Computed values

| crystal | symmetry | case | method | result |
|---|---|---|---|---|
| Cs₂PdSeTe | Imm2 | - | r²SCAN+D3(BJ)-ATM | calculated widest gap near the Fermi level 1.065 eV; calculated gap between filled and empty levels 1.065 eV |
| Pd₄Cu₃In₂ (010) surface | C2/m | film 6.0 angstroms in thickness | HSE06 | calculated band gap 0.00 eV |
| Pd₈Au (100) surface | I4/mmm | film 4.1 angstroms in thickness | GGA-PBEsol | calculated band gap 0.00 eV |
| Ca₃Cu₂Zn₂Sb₄ | P-3m1 | Ga_{Zn} defect, substituted fraction x = 1/6 | rev-vdW-DF2 | density of states within about 0.4 eV of the Fermi level 0.187 states/eV per atom |
| ordered Hf₀.₅Ti₃.₅Mo₃ | Pm | - | HISS | calculated band gap 0.00 eV |
| Al2NP | Pmc21 | (110) surface, 15.1 Å film | GGA-PBEsol | electron affinity 3.91 eV |
| VNICl₃ | P-1 | - | HSE06+D3 | volume 27.3 Å³ per atom |
| Ir₃Rh (0001) surface | P6₃/mmc | film 11.0 angstroms in thickness | MACE-MPA-0 (machine-learned potential) | surface energy 2.36 J/m² |